{"formula": "RbHgBr₃", "sg": "Pm-3m", "case": "keeping the CsHgBr₃ lattice", "xc": "optB88-vdW", "calculated band-gap energy [eV]": 0.00}
{"formula": "Al4Ni3Ag", "sg": "P-4m2", "case": "+1.6% uniaxial strain along [001]", "xc": "HSE06", "calculated band-gap energy [eV]": 0.00}
{"formula": "MnFe6", "sg": "C2/m", "xc": "r2SCAN", "remark": "not the ground state; doubtful: it relaxed to a cell whose proportions differ from the given one's by over 8%", "calculated band-gap energy [eV]": 0.00}
{"formula": "CaFe₂C₂", "sg": "I4/mmm", "case": "6 GPa", "xc": "HSE06", "calculated band-gap energy [eV]": 0.00}